{"formula": "ordered SrAl₁.₅In₀.₅S₄", "sg": "Pm, no. 6", "xc": "DFT-PBE", "formation energy from the elements [eV atom⁻¹]": -1.35}
{"formula": "NaCoOTe", "sg": "R3m, no. 160", "xc": "DFT-PBEsol", "formation energy from the elements [eV atom⁻¹]": -0.58}
{"formula": "NiClI", "sg": "R3m, no. 160", "xc": "PBE+D3(BJ)", "formation energy from the elements [eV atom⁻¹]": -0.52}
{"formula": "ordered In₀.₆Ga₀.₄P₀.₄As₀.₆", "sg": "R3m, no. 160", "xc": "DFT-PBE", "formation energy from the elements [eV atom⁻¹]": -0.25}
{"formula": "ordered W₀.₅Mo₀.₅STe", "sg": "Cm, no. 8", "xc": "vdW-DF-C09", "formation energy from the elements [eV atom⁻¹]": -0.55}
{"formula": "ordered In₀.₅Ga₀.₅N", "sg": "Pm, no. 6", "xc": "DFT-PBEsol", "remark": "doubtful: it includes the strain energy of another functional's geometry", "formation energy from the elements [eV atom⁻¹]": -0.22}
{"formula": "ordered Mg₀.₅Zn₀.₅Cl₂", "sg": "C2/m, no. 12", "case": "nanosheet, 1-layer-thick film", "xc": "PBE+D3(BJ)", "formation energy from the elements [eV atom⁻¹]": -1.54}
{"formula": "C14 HfAl₂", "sg": "P6₃/mmc, no. 194", "xc": "DFT-PBEsol", "formation energy from the elements [eV atom⁻¹]": -0.45}
{"formula": "ordered PbZr₀.₅Ti₀.₅O₃", "sg": "Pmm2, no. 25", "xc": "SevenNet-0 (machine-learned potential)", "formation energy from the elements [eV atom⁻¹]": -2.40}
{"formula": "lanthanum lutetium oxide (LaLuO₃)", "sg": "P3m1, no. 156", "xc": "DFT-PBE", "formation energy from the elements [eV atom⁻¹]": -3.45}
{"formula": "HfZr3Se8", "sg": "P-3m1", "xc": "DFT (LDA)", "formation energy from the elements [eV atom⁻¹]": -1.40}
{"formula": "ordered Mg₀.₅Hg₀.₅I₂", "sg": "P2₁/m, no. 11", "xc": "PBE+D3", "remark": "doubtful: it includes the strain energy of another functional's geometry", "formation energy from the elements [eV atom⁻¹]": -0.88}
{"formula": "WMoP2I2", "sg": "Pmc21", "xc": "DFT-r2SCAN", "remark": "doubtful: it includes the strain energy of another functional's geometry", "formation energy from the elements [eV atom⁻¹]": 0.02}
{"formula": "Y6Cd2AlGaS14", "sg": "P3", "xc": "DFT-PBEsol", "formation energy from the elements [eV atom⁻¹]": -1.60}
{"formula": "ordered Hf₀.₅Zr₀.₅SeTe", "sg": "Pm, no. 6", "case": "nanosheet, 1-layer-thick film", "xc": "PBE+D3(BJ)", "formation energy from the elements [eV atom⁻¹]": -0.97}
{"formula": "ordered Zr₀.₂₅Ti₀.₇₅N", "sg": "R3̄m, no. 166", "xc": "PET-MAD-S 1.6 (machine-learned potential)", "formation energy from the elements [eV atom⁻¹]": -1.95}
{"formula": "ordered GaSe₀.₅S₀.₅", "sg": "R3m, no. 160", "case": "nanosheet, 1-layer-thick film", "xc": "PBE+D3(BJ)", "formation energy from the elements [eV atom⁻¹]": -0.59}
{"formula": "ordered Cd₀.₈Zn₀.₂Te", "sg": "Imm2, no. 44", "xc": "DFT-r2SCAN", "remark": "doubtful: it includes the strain energy of another functional's geometry", "formation energy from the elements [eV atom⁻¹]": -0.56}
{"formula": "BaSrTiNbO₆", "sg": "Pmmm, no. 47", "xc": "DFT-PBEsol", "formation energy from the elements [eV atom⁻¹]": -3.33}
{"formula": "In₂AlP₂As", "sg": "P3m1, no. 156", "xc": "SevenNet-0 (machine-learned potential)", "formation energy from the elements [eV atom⁻¹]": -0.33}
{"formula": "Fe₂Ni₃Zn", "sg": "P4/mmm, no. 123", "xc": "AM05", "remark": "doubtful: it includes the strain energy of another functional's geometry", "formation energy from the elements [eV atom⁻¹]": -0.13}
{"formula": "Co₂PtPdSi₂", "sg": "P4̄m2, no. 115", "xc": "SevenNet-l3i5 (machine-learned potential)", "formation energy from the elements [eV atom⁻¹]": -0.50}
{"formula": "ordered In₀.₅GaAl₀.₅O₃", "sg": "R3, no. 146", "xc": "DFT-PBE", "formation energy from the elements [eV atom⁻¹]": -2.02}
{"formula": "ZnSiSb₂", "sg": "R3m, no. 160", "xc": "DFT-PBEsol", "formation energy from the elements [eV atom⁻¹]": 0.12}
{"formula": "Cd₂Zn₄S₃Te₃", "sg": "Cm, no. 8", "xc": "DFT-PBE", "formation energy from the elements [eV atom⁻¹]": -0.55}
{"formula": "YAuMg", "sg": "P-62m", "xc": "AM05", "remark": "doubtful: it includes the strain energy of another functional's geometry", "formation energy from the elements [eV atom⁻¹]": -0.41}
{"formula": "Cd2Zn2SnGeO8", "sg": "Pmm2", "xc": "MACE-MPA-0+D3(BJ) (machine-learned potential)", "formation energy from the elements [eV atom⁻¹]": -1.58}
{"formula": "Pb₃Sn₂S₅", "sg": "C2/m, no. 12", "xc": "PET-OMat-S (machine-learned potential)", "formation energy from the elements [eV atom⁻¹]": -0.50}
{"formula": "ordered Ga₀.₅Al₀.₅N", "sg": "P3m1, no. 156", "xc": "SevenNet-l3i5 (machine-learned potential)", "formation energy from the elements [eV atom⁻¹]": -0.98}
{"formula": "beta-indium monoselenide", "case": "nanosheet, 1-layer-thick film", "xc": "PBE+D4+SOC", "remark": "doubtful: it includes the strain energy of another functional's geometry", "formation energy from the elements [eV atom⁻¹]": -0.41}
{"formula": "BaSrTi2O6", "sg": "Pmm2", "xc": "DFT-PBEsol", "formation energy from the elements [eV atom⁻¹]": -3.27}
{"formula": "Sb2SSeTe", "sg": "R3m", "xc": "DFT (LDA)", "formation energy from the elements [eV atom⁻¹]": -0.19}